tetragonal Na₂Rb₂SSe (space group P4mm, no. 99) by PBEsol (remark: doubtful) => hole effective mass (harmonic mean over directions) 1.485 m0
monoclinic Rb₂HOBr (space group P2₁/m, no. 11), -0.5% uniaxial deformation along [001] by r²SCAN => frequency of the lowest Γ-point optical mode (negative values denote imaginary frequencies) 37.34 cm-1, one-third of the trace of the high-frequency dielectric tensor 2.414, long-wavelength refractive index n∞ averaged over polarisation directions 1.554
Mg3ZnSi2O8 (space group P-3m1) by PBEsol => volume 10.5 Å^3/atom
In3GaSb4 (space group Pmm2) by PET-MAD-S 1.6 (machine-learned potential) => formation energy -0.23 eV/atom
Rb2HSeI (space group P21/m) by HISS => theoretical energy band gap 4.42 eV
Zr4RuPd (space group P4/mmm) by PBEsol => electronic DOS in a window of about ±0.2 eV centered on the Fermi energy 0.805 states/eV per atom, GH 59.06 GPa, VRH Young's modulus 155.6 GPa, elastic stiffness coefficient c11 239.5 GPa, elastic stiffness coefficient c12 96.61 GPa, elastic stiffness coefficient c13 110.5 GPa
cubic double perovskite strontium aluminum niobate, biaxially strained by +1% in the (110) plane by r²SCAN (remark: without LO-TO splitting) => maximum zone-center phonon frequency (no LO-TO splitting) 833 cm-1
Sr2RuRhGe2 (space group P-4m2) by PBEsol => K0 47 GPa
cubic KTlZn₂F₆ (space group Fm3̄m, no. 225) by PBEsol => volume 13.6 Å^3/atom
trigonal Mg₂Hg₄Se₅Te (space group P3m1, no. 156) by PBEsol => volume 28.9 Å^3/atom
rhombohedral MgZn₃O₄ (space group R3̄m, no. 166), P = 8 GPa by PBEsol => volume 9.3 Å^3/atom
cubic Ra₂YSbO₆ (space group Fm3̄m, no. 225) by HSE06 (remark: doubtful: it includes the strain energy of another functional's geometry) => formation energy -2.74 eV/atom
orthorhombic TaMo₃Ru₄Au₄ (space group Imm2, no. 44) by HSE06 => electronic DOS in a window of about ±0.4 eV centered on the Fermi energy 0.459 states/eV per atom
CuInSn (space group R-3m) by r²SCAN => volume 21.4 Å^3/atom
hexagonal Sc₄B₂SbTe (space group P6̄m2, no. 187) by HSE06 => theoretical energy band gap 0.00 eV
monoclinic Nb₄Co₃Ir₅ (space group P2/m, no. 10) by LDA (remark: doubtful: it includes the strain energy of another functional's geometry) => E_mix (ref. NbCo₂ and NbIr₂, both Fd3̄m) -81.63 meV/atom